Simulation summary

Within r²SCAN + spin-orbit coupling, electrons in CaInF₅ [C2/c, No. 15] is found to have a Seebeck coefficient α for a doping density of 1e+18/cm³ at 900 K of -581 μV K⁻¹, a Seebeck coefficient α for a doping density of 1e+19/cm³ at 900 K of -384 μV K⁻¹, a Seebeck coefficient α for a doping density of 1e+20/cm³ at 900 K of -196 μV K⁻¹ and a Seebeck coefficient α for a doping density of 1e+21/cm³ at 900 K of -61 μV K⁻¹.